| Formula | System | Theory | Remark | ¹⁷O quadrupole coupling constant (C_Q) [MHz] |
|---|---|---|---|---|
| amorphous-phase InGaZnO4 | O atom (bonded to 3 In and 1 Ga; 2.98 Å from the defect) at interstitial H (charge -1; as H on metal; nearest metals Zn at 1.6 Å, In at 2.1 Å, Zn at 2.8 Å, In at 3.0 Å and Ga at 3.3 Å) | HSE06 on r²SCAN geometries | such values missed their lab check; a learned potential made the glass; usually not the lowest form at this charge | 3.86 |